amorphous Ge-Se-As-Sb (30 at.% Se, 20 at.% As and 6 at.% Sb, balance Ge); r²SCAN (remark: a learned potential made the glass); static dielectric constant ε0 20.0
amorphous Ge-S-P-Sb (31 at.% S, 11 at.% P and 8 at.% Sb, balance Ge); r²SCAN with HSE06's shift (remark: a learned potential made the glass; this method failed a lab check: Tauc gap, between like materials); computed optical band gap Eg from the Tauc plot 0.370 eV
amorphous S-Ge (15 at.% Ge, balance S); r²SCAN+D3 (remark: a learned potential made the glass); E_form -0.0877 eV/atom
amorphous silicon potassium aluminum boron oxide (K/(Si+K+Al+B) = 0.28, Al/(Si+K+Al+B) = 0.16, B/(Si+K+Al+B) = 0.06); r²SCAN+rVV10 (remark: a learned potential made the glass); avg. bond length 2.132 angstrom; E_form -2.88 eV/atom
amorphous Si-Ge-O (cation ratio Si:Ge = 85:15); r²SCAN (remark: a learned potential made the glass); static dielectric constant ε0 4.16
amorphous tantalum lanthanum hafnium oxide (La/(Ta+La+Hf) = 0.4, Hf/(Ta+La+Hf) = 0.1); r²SCAN with HSE06's shift (remark: a learned potential made the glass); computed optical band gap Eg from the Tauc plot 4.98 eV; n at 633 nm 2.053
amorphous S-As-Si-Sb (24 at.% As, 11.5 at.% Si and 11 at.% Sb, balance S); a learned potential; mass density 2.991 g cm⁻³; atom density 34.80 atoms/nm³; ⟨r⟩ 2.593
amorphous LaSiON (25.8 at.% La, 13.9 at.% Si, 48.3 at.% O and 12.1 at.% N); HSE (remark: a learned potential made the glass); computed Eg (with band tails) 4.27 eV
amorphous silicon aluminum boron calcium oxide (Al/(Si+Al+B+Ca) = 0.2, B/(Si+Al+B+Ca) = 0.15, Ca/(Si+Al+B+Ca) = 0.1); r²SCAN+rVV10 (remark: a learned potential made the glass); mass density 2.438 g cm⁻³; E 61.9 GPa; average cation coordination number 4.13; avg. bond length 1.753 angstrom; E_form -2.98 eV/atom
amorphous C45Si30B20N5 at 2.765 g/cm³; r²SCAN+rVV10 (remark: a learned potential made the glass); E 310 GPa; avg. bond length 1.790 angstrom; E_form 0.0702 eV/atom; P -4.0 GPa
amorphous Se-Ge-As-Sn (15 at.% Ge, 13 at.% As and 6 at.% Sn, balance Se); r²SCAN with HSE06's shift (remark: a learned potential made the glass; this method failed a lab check: Tauc gap, between like materials); computed optical band gap Eg from the Tauc plot 1.62 eV
amorphous S-Ge-Te (36 at.% Ge and 14 at.% Te, balance S); r²SCAN with HSE06's shift (remark: a learned potential made the glass); n at 1550 nm 2.565
amorphous zinc silicon indium tungsten oxide (Si/(Zn+Si+In+W) = 0.3, In/(Zn+Si+In+W) = 0.11, W/(Zn+Si+In+W) = 0.1); r²SCAN+rVV10 (remark: a learned potential made the glass); mass density 4.884 g cm⁻³; E 73.5 GPa; average cation coordination number 4.42; avg. bond length 1.895 angstrom; E_form -2.19 eV/atom
amorphous Te-S-Si (38 at.% S and 12 at.% Si, balance Te); r²SCAN+rVV10 (remark: a learned potential made the glass); mass density 4.156 g cm⁻³; E 17.0 GPa; ⟨CN⟩ 2.39; avg. bond length 2.467 angstrom; E_form -0.151 eV/atom
amorphous zinc gallium oxide (Ga/(Zn+Ga) = 0.48); r²SCAN (remark: a learned potential made the glass); static dielectric constant ε0 12.6
amorphous Ni50B25W17Ta8; r²SCAN (remark: a learned potential made the glass); mass density 11.88 g cm⁻³; ⟨CN⟩ 11.8; avg. bond length 2.468 angstrom; E_form -0.0915 eV/atom
amorphous aluminum silicon scandium oxide (Si/(Al+Si+Sc) = 0.35, Sc/(Al+Si+Sc) = 0.18); HSE (remark: a learned potential made the glass); computed Eg (with band tails) 5.34 eV
amorphous Co63B21Ni11Nb5; r²SCAN (remark: a learned potential made the glass); mass density 8.379 g cm⁻³; ⟨CN⟩ 12.2; avg. bond length 2.424 angstrom; E_form -0.0121 eV/atom
amorphous SiMgON (33 at.% Si, 3.7 at.% Mg, 50.7 at.% O and 12.7 at.% N); r²SCAN (remark: a learned potential made the glass); static dielectric constant ε0 5.10
amorphous GeSiTeS (atomic ratio Ge:Si:Te:S = 10:20:40:30); r²SCAN with HSE06's shift (remark: a learned potential made the glass); n at 1550 nm 2.904
amorphous Te-As-Se-Sb (25 at.% As, 25 at.% Se and 15 at.% Sb, balance Te); r²SCAN (remark: a learned potential made the glass); static dielectric constant ε0 26.0
amorphous SiBON (30.6 at.% Si, 8.1 at.% B, 36.7 at.% O and 24.5 at.% N); r²SCAN+rVV10 (remark: a learned potential made the glass); mass density 2.552 g cm⁻³; E 131 GPa; average cation coordination number 3.78; avg. bond length 1.636 angstrom; E_form -2.03 eV/atom
amorphous Se-Ge-Te (35 at.% Ge and 15 at.% Te, balance Se); r²SCAN with HSE06's shift (remark: a learned potential made the glass); n at 1550 nm 3.020
amorphous zinc tungsten silicon tin oxide (W/(Zn+W+Si+Sn) = 0.2, Si/(Zn+W+Si+Sn) = 0.19, Sn/(Zn+W+Si+Sn) = 0.1); r²SCAN (remark: a learned potential made the glass); static dielectric constant ε0 10.7